Simulation summary

PBE run on WZ indium phosphide (10-10) surface, 7.3 Å thick film finished: ionization potential = 5.21 eV [lab value: InP (F-43m): ionisation energy 5.7 eV (sum of gap and electron affinity)]
PBE run on Hf3ZrO8 in Immm, (010) surface, 6.9 Å film finished: ionization potential = 7.39 eV
PBE run on SnGe2Te3 in Cm, (010) surface, 6.5 Å film finished: ionization potential = 4.77 eV
LDA run on CuPt-ordered GaP0.5As0.5 (11-20) surface, 6.0 Å thick film finished: ionization potential = 5.36 eV